{"formula": "Si0.5Ge0.5(100)-(2×1), with one H on each dimer atom versus amorphous SiO2 with 4.1 OH per nm²", "case": "initial uptake of Ge2H6 with no inhibitor, under 10 Pa of precursor", "xc": "transition-state theory on ωB97M-V//r2SCAN+rVV10 (no better than guessing on published processes)", "remark": "r2SCAN+rVV10 missed its lab check on sticking probabilities; first steps on ideal surfaces, not a film's selectivity; one patch of a glass that a learned potential made; the slab has a lower form; this approach missed its lab check on selectivity", "log10 of the uptake rate on H-terminated SiGe over that on SiO2 (400 °C)": -2.5, "log10 of the uptake rate on H-terminated SiGe over that on SiO2 (500 °C)": -2.0, "log10 of the uptake rate on H-terminated SiGe over that on SiO2 (600 °C)": -1.9}